Calculations on the initial uptake of tricarbonyl(2,3-dimethylbutadiene)ruthenium after the inhibitor acetylacetone (enol) (100 Pa; a full layer wherever it stays) on bare Ru(0001) versus methylated amorphous SiO₂ (a model of SiOCH), with 2.8 Si-CH₃ and 1.4 OH per nm² (precursor partial pressure 10 Pa) with transition-state theory on rev-vdW-DF2//r2SCAN+rVV10 (no better than guessing on published processes) (remark: this method missed its lab check on sticking probabilities; first steps on ideal surfaces, not a film's selectivity; one patch of a glass that a learned potential made; the limits are for a further step that takes 1 s or no time; the slab may have a lower form; this approach missed its lab check on selectivity; uptake on Ru(0001) may be too high; uptake on SiOCH may be too low) yield a log10 uptake-rate ratio, Ru(0001) over SiOCH, at 250 °C (lower bound) of -5.6, a log10 uptake-rate ratio, Ru(0001) over SiOCH, at 350 °C (lower bound) of -4.7, an upper end of the range of log10(rate on Ru(0001) / rate on SiOCH) for uptake at 250 °C of -3.2 and an upper end of the range of log10(rate on Ru(0001) / rate on SiOCH) for uptake at 350 °C of -2.3.